Calculated properties

Compound, Space group, Case, Theory, Remark, Result
the gas-phase oxidative addition Ir(CH2CHCH2)(CO)3 + N2H4 → Ir(CH2CHCH2)(NH2)2(CO)3, -, -, r2SCAN-D4//ωB97X-D3(BJ), the same calculation in ωB97M-V missed its lab check on transition metals' reaction enthalpies, reaction enthalpy at 298 K -37.3 kJ/mol
ZrC, Fm-3m, "dissolved Sb, rich limits set by the pure elements or spontaneous vacancies, ignoring other compounds", r²SCAN, not checked against measurements, "equilibrium activation energy of diffusion as an interstitial, from its most stable site (Zr-rich) 8.70 eV; equilibrium activation energy of diffusion as an interstitial, from its most stable site (C-rich) 8.24 eV"
AlN(10-10) passivated with a single OH on every outermost Al and a single H on every outermost N, -, "etch step *Al + *NH2 + HCl(g) → *Al-Cl + NH3(g) (HCl turning NH2 into NH3; once the site has reacted with 1 HCl), cell area 0.93 nm²", r2SCAN+rVV10, "the path doesn't form the gaseous product; the surface is metastable, as it has a lower form", "change in the cell's outward dipole (at the transition state, from the surface before the step) -0.02 e Å"
amorphous In-Ga oxide (In:Ga = 2:1), -, "O atom (bonded to 1 In and 2 Ga; 3.98 Å from the defect) at interstitial H (charge -1; as H on metal; nearest metals Ga at 1.6 Å, In at 2.1 Å, Ga at 3.0 Å, Ga at 3.1 Å and Ga at 3.4 Å)", r²SCAN, "not checked against measurements; a learned potential made the glass; usually not the lowest form at this charge; without the cell's charged background, about 0.2 eV higher per unit of positive charge; with the core hole its sign may differ", initial-state O 1s binding-energy shift (relative to its element's mean in the defect-free film) 0.13 eV; initial-state O 1s binding-energy shift (relative to the same atom without the defect) 0.02 eV
GaN(10-10) with each surface Ga terminated by one F and each surface N by one H, -, "etch step *GaF + *NH + HCl(g) → *GaF-Cl + *NH-H (HCl splitting its H-Cl bond over GaF and NH), cell area 0.99 nm²", r2SCAN+rVV10, -, "highest occupied level of the slab (before the step, relative to vacuum) -8.09 eV; lowest unoccupied level of the slab (before the step, relative to vacuum) -5.20 eV; change in the cell's outward dipole (at the transition state, from the surface before the step) -0.07 e Å"
hydroxylated bixbyite In2O3(111) surface with 3.4 bridging OH groups per nm², -, "N atom (in C8H24N4Ta; bonded to 2 C and Ta, and to In of the surface) of the adsorbed product of the step O-H* + Ta(NMe2)5 → O-Ta(NMe2)4* + HNMe2, adsorbed at an areal density of 0.56/nm²", r2SCAN ΔSCF on r2SCAN+rVV10 geometries, not checked against measurements; the product may have lower forms, "core-level N 1s binding-energy shift (relative to N bonded to 2 C and Ta in gaseous Ta(NMe2)5, a mean over 5 such atoms) -0.61 eV; initial-state part of the N 1s shift (relative to N bonded to 2 C and Ta in gaseous Ta(NMe2)5, a mean over 5 such atoms) 0.46 eV; final-state (screening) part of the N 1s shift (relative to N bonded to 2 C and Ta in gaseous Ta(NMe2)5, a mean over 5 such atoms) -1.07 eV"
lead zirconium oxide, Pbam, Mo_Zr defect, HSE06, a further charge may be stable, highest stable charge 2 e
"hydroxylated monoclinic HfO2(-111), with 2.3 terminal OH and 2.3 bridging OH per nm²", -, "Si atom (bonded to C and 3 Cl, and to O of the surface) of intact adsorbed SiMeCl3, coverage 0.76 per nm²", r2SCAN ΔSCF on r2SCAN+rVV10 geometries, "not checked against measurements; at best metastable, as a reacted form is lower", core-level Si 2p3/2 binding-energy shift (relative to Si bonded to C and 3 Cl in gaseous SiMeCl3) -1.01 eV; initial-state part of the Si 2p3/2 shift (relative to Si bonded to C and 3 Cl in gaseous SiMeCl3) 0.20 eV; final-state (screening) part of the Si 2p3/2 shift (relative to Si bonded to C and 3 Cl in gaseous SiMeCl3) -1.21 eV
pristine Si(001)(2×1), -, "band of the antisymmetric stretch of H bonded to Ge and Si (one mode per cell) at the reacting site after the step Ge2H6(g) → Ge2H5* + H* (at neighbouring atoms of two dimers in one row (bare Si and bare Ge)), 2.4 nm² surface cell", GGA-PBEsol, the product may have lower forms, harmonic wavenumber 1538 cm-1
lone Cr adatom on the bare (001) facet of tetragonal W2N (isotypic with β-Mo2N), -, -, rev-vdW-DF2, "the surface is metastable, as it has a lower form", distance to the nearest N atom (at the easiest hop's saddle) 2.42 Å; height above the clean surface's outermost atom (at the easiest hop's saddle) 1.79 Å; Bader charge (at the easiest hop's saddle) 0.29 e; magnitude of its Hirshfeld spin moment (at the easiest hop's saddle) 3.86 μB
amorphous In-Ga-Zn oxide (In:Ga:Zn = 2:1:2), -, "O atom (bonded to 1 In, 1 Ga and 2 Zn; 3.38 Å from the defect) at an O vacancy (charge +2; the missing O was bonded to 2 In and 1 Zn; nearest metals In at 2.3 Å, Zn at 2.6 Å, Zn at 2.8 Å, In at 2.9 Å and Zn at 3.2 Å)", r²SCAN, "not checked against measurements; a learned potential made the glass; without the cell's charged background, about 0.2 eV higher per unit of positive charge; with the core hole its sign may differ", initial-state O 1s binding-energy shift (relative to its element's mean in the defect-free film) 0.39 eV; initial-state O 1s binding-energy shift (relative to the same atom without the defect) -0.02 eV
the reaction CH4* → CH3* + H* on Al-terminated γ-TiAl(110) precovered with 10.2 CH3 per nm², -, 1.37 nm² cell, harmonic transition-state theory on optB88-vdW//rev-vdW-DF2, the same calculation in rev-vdW-DF2 missed its lab check on clean surfaces' barriers; the surface itself rearranges; the layer rearranges into a lower form than its reference; the layer has a lower arrangement that the search missed; counts from the reactant's rearranged layer; may include a further rebuilding of the surface, log10 of the forward rate constant in s⁻¹ (200 °C) -14.2; log10 of the forward rate constant in s⁻¹ (300 °C) -10.1; log10 of the forward rate constant in s⁻¹ (400 °C) -7.3
hafnium zirconate, Pc, "Y_Hf-V_O complex, polar orthorhombic polymorph, (001) planes occupied alternately by hafnium and zirconium, net charge 0, electron spin 1/2, at the oxygen position averaging 2.11 Å from 2 Hf and 1 Zr, symmetry close to C1", PBEsol on HSE06 geometries, -, net spin on all the Hf atoms 0.16 electrons; net spin on all the O atoms 0.35 electrons; net spin on all the Y atoms 0.18 electrons; net spin on all the Zr atoms 0.31 electrons
amorphous phase of In-Ga-Zn-O with 5:1:6 cation stoichiometry, -, "O atom (neighbours Zn at 1.98 Å (which has 3 O), Zn at 1.99 Å (4 O), Zn at 2.02 Å (4 O), In at 2.30 Å (6 O); 2.33 Å from the defect) at an O vacancy holding one H (charge +1; as H on metal; the missing O was bonded to 4 Zn; nearest metals Zn at 1.9 Å, Zn at 1.9 Å, Zn at 1.9 Å, Zn at 2.2 Å and Ga at 3.4 Å)", r²SCAN, "not checked against measurements; a learned potential made the glass; without the cell's charged background, about 0.2 eV higher per unit of positive charge; with the core hole its sign may differ", initial-state O 1s binding-energy shift (relative to its element's mean in the defect-free film) 0.50 eV; initial-state O 1s binding-energy shift (relative to the same atom without the defect) 0.63 eV
Si3N4 on polar GaN surfaces, -, N atom (bonded to 4 Si at 1.82 to 2.02 Å; 4.6 Å from the defect's centre; 5.5 Å into the amorphous Si3N4 from the interface at the N face (000-1) of GaN) at an N vacancy (charge +3; 5.1 Å into the amorphous Si3N4 from the interface at the Ga face (0001) of GaN) in a stack, r2SCAN ΔSCF on HSE06 geometries, atoms' shifts narrowly missed their lab check; one small model of the interface; includes a wider rearrangement of the stack; a lower structure may be missing, core-level N 1s binding-energy shift (relative to the same atom without the defect) 1.94 eV
a-Ga-Zn-O (cation ratio Ga:Zn = 1:5), -, "Zn atom (bonded to 4 O; 3.39 Å from the defect) at an O vacancy (charge +2; the missing O was bonded to 4 Zn; nearest metals Zn at 2.1 Å, Zn at 2.4 Å, Zn at 2.5 Å, Zn at 2.5 Å and Zn at 3.0 Å)", HSE06 on r2SCAN geometries, such values missed their lab check; a learned potential made the glass, quadrupole coupling C_Q of ⁶⁷Zn 35.0 MHz